With DFT-HSE06, we obtain for a vacancy–zirconium defect pair (V_{Hf}–Zr_{Hf}) in monoclinic HfO2 (remark: the host may rearrange around Zr_Hf–v_Hf(+1); a lower state of Zr_Hf–v_Hf(+1) may be missing; v_Hf(+1) can rearrange into a lower defect; the host may rearrange around v_Hf(+1); a lower state of v_Hf(+1) may be missing) an E_bind for Zr_{Hf}⁰ + V_{Hf}¹⁺ -> (Zr_{Hf}-V_{Hf})¹⁺ (energy cost of separating the pair) of 0.03 eV. With DFT-r2SCAN, we obtain for a lanthanum–hafnium defect pair (La_{Zr}–Hf_{Zr}) in m-ZrO2 (remark: the host may rearrange around Hf_Zr–La_Zr(+1); the host may rearrange around La_Zr(+1)) an E_bind for Hf_{Zr}⁰ + La_{Zr}¹⁺ -> (Hf_{Zr}-La_{Zr})¹⁺ (energy cost of separating the pair) of 0.03 eV. With DFT-r2SCAN, we obtain for an oxygen–hydrogen defect pair (O_{i}–H_{i}) in β-Si3N4 (P63/m) (remark: the host may rearrange around O_i(-2)) an E_bind for H_{i}¹⁻ + O_{i}²⁻ -> (H_{i}-O_{i})³⁻ (energy cost of separating the pair) of -0.78 eV. Calculations on Fe on Ga's site next to a vacancy of Ga in wurtzite GaN (P63mc) with DFT-r2SCAN yield an E_bind for Fe_{Ga}⁰ + V_{Ga}¹⁺ -> (Fe_{Ga}-V_{Ga})¹⁺ (energy cost of separating the pair) of 0.50 eV, an E_bind for Fe_{Ga}⁰ + V_{Ga}⁰ -> (Fe_{Ga}-V_{Ga})⁰ (energy cost of separating the pair) of 0.39 eV, an E_bind for Fe_{Ga}⁰ + V_{Ga}¹⁻ -> (Fe_{Ga}-V_{Ga})¹⁻ (energy cost of separating the pair) of 0.41 eV, an E_bind for Fe_{Ga}⁰ + V_{Ga}²⁻ -> (Fe_{Ga}-V_{Ga})²⁻ (energy cost of separating the pair) of 0.37 eV and an E_bind for Fe_{Ga}⁰ + V_{Ga}³⁻ -> (Fe_{Ga}-V_{Ga})³⁻ (energy cost of separating the pair) of 0.24 eV. Calculations on an oxygen–vacancy defect pair (O_{i}–V_{Si}) in zinc-blende SiGe (ordered mixed crystal) with DFT-HSE06 (remark: v_Si–O_i(0) can rearrange into a lower defect) yield an E_bind for V_{Si}⁰ + O_{i}⁰ -> (V_{Si}-O_{i})⁰ (energy cost of separating the pair) of 1.20 eV. With DFT-HSE06, we obtain for a hydrogen–fluorine defect pair (H_{i}–F_{O}) in ZrSiO4 (I41/amd) (remark: the host may rearrange around F_O(-1)) an E_bind for F_{O}¹⁻ + H_{i}¹⁻ -> (F_{O}-H_{i})²⁻ (energy cost of separating the pair) of -0.07 eV. With DFT-HSE06, we obtain for Mg on Si's site next to Sn on Si's site in alpha-quartz SiO2 (P3221) (remark: the host may rearrange around Mg_Si–Sn_Si(+2); the host may rearrange around Mg_Si(+1); a lower state of Mg_Si(+1) may be missing) an E_bind for Fermi energy at the valence band edge (energy cost of separating the pair) of 0.71 eV. Calculations on C on Al's site next to Cl on O's site in alpha-Al2O3 (R-3c) with DFT-HSE06 (remark: C_Al–Cl_O(-4) can rearrange into a lower defect; C_Al–Cl_O(-4) has rearranged away from the named sites; C_Al–Cl_O(-4) may not be converged; C_Al–Cl_O can rearrange into a lower defect; the host may rearrange around C_Al(-3); the host may rearrange around Cl_O(-1)) yield an E_bind for Fermi energy at the conduction band edge (energy cost of separating the pair) of 5.77 eV. With DFT-r2SCAN, we obtain for As on Si's site next to B on C's site in 4H-SiC (P63mc) an E_bind for As_{Si}¹⁺ + B_{C}⁰ -> (As_{Si}-B_{C})¹⁺ (energy cost of separating the pair) of 0.82 eV and an E_bind for As_{Si}¹⁺ + B_{C}¹⁻ -> (As_{Si}-B_{C})⁰ (energy cost of separating the pair) of 1.28 eV. Calculations on Li on Ga's site next to interstitial Li in β-Ga2O3 (C2/m) with DFT-HSE06 (remark: the host may rearrange around Li_Ga–Li_i(+2)) yield an E_bind for Li_{Ga}¹⁺ + Li_{i}¹⁺ -> (Li_{Ga}-Li_{i})²⁺ (energy cost of separating the pair) of 0.42 eV. With DFT-r2SCAN, we obtain for a magnesium–fluorine defect pair (Mg_{Hf}–F_{O}) in HfZrO4 (Pc) (ordered mixed crystal) an E_bind for F_{O}¹⁺ + Mg_{Hf}²⁻ -> (F_{O}-Mg_{Hf})¹⁻ (energy cost of separating the pair) of 0.84 eV. With DFT-HSE06, we obtain for a tin–phosphorus defect pair (Sn_{C}–P_{C}) in cubic diamond (C) an E_bind for P_{C}¹⁺ + Sn_{C}⁰ -> (P_{C}-Sn_{C})¹⁺ (energy cost of separating the pair) of -2.58 eV. With DFT-r2SCAN, we obtain for a tin–gallium defect pair (Sn_{Si}–Ga_{Si}) in Si an E_bind for Ga_{Si}¹⁻ + Sn_{Si}⁰ -> (Ga_{Si}-Sn_{Si})¹⁻ (energy cost of separating the pair) of -0.03 eV. With DFT-HSE06, we obtain for a zinc–carbon defect pair (Zn_{In}–C_{P}) in InP an E_bind for C_{P}¹⁻ + Zn_{In}¹⁻ + h⁺ -> (C_{P}-Zn_{In})¹⁻ (energy cost of separating the pair) of -0.12 eV and an E_bind for C_{P}¹⁻ + Zn_{In}¹⁻ -> (C_{P}-Zn_{In})²⁻ (energy cost of separating the pair) of -0.56 eV. With DFT-HSE06, we obtain for a lithium–fluorine defect pair (Li_{Zn}–F_{O}) in InGaZnO4 (P2/m) (ordered mixed crystal) an E_bind for Fermi energy at the valence band edge (energy cost of separating the pair) of 0.10 eV, an E_bind for Fermi energy at mid-gap (energy cost of separating the pair) of 0.67 eV, an E_bind for Fermi energy at the conduction band edge (energy cost of separating the pair) of 0.67 eV and an E_bind for neutral defects (energy cost of separating the pair) of 3.05 eV. Calculations on a zinc–sulfur defect pair (Zn_{i}–S_{O}) in ZnO with PBE0 yield an E_bind for S_{O}⁰ + Zn_{i}²⁺ -> (S_{O}-Zn_{i})²⁺ (energy cost of separating the pair) of 0.24 eV. Calculations on N on S's site next to Ta on W's site in 2H-WS2 (P63/mmc) with DFT-HSE06 yield an E_bind for Fermi energy at the valence band edge (energy cost of separating the pair) of 0.25 eV, an E_bind for Fermi energy at mid-gap (energy cost of separating the pair) of -0.54 eV, an E_bind for Fermi energy at the conduction band edge (energy cost of separating the pair) of -0.58 eV and an E_bind for neutral defects (energy cost of separating the pair) of 0.25 eV.